First-principles data

At the PBEsol level, PtIrGe2 (space group Pmc21) (-0.8% biaxial strain in the (001) plane) shows a computed VBM–CBM gap of 0.00 eV.

According to r2SCAN, AuSiAs (space group F-43m, #216) has a DOS within ~0.2 eV of EF of 0.284 states/eV per atom.

According to MACE-MPA-0 (machine-learned potential), ScAuAl (space group F-43m, #216) (remark: without LO-TO splitting) has a highest phonon wavenumber at q = 0 (without LO–TO splitting) of 214 cm^-1.

At the PET-OMat-S (machine-learned potential) level, HfNb3S8 (space group I-42m) shows a formation enthalpy of -0.78 eV atom⁻¹.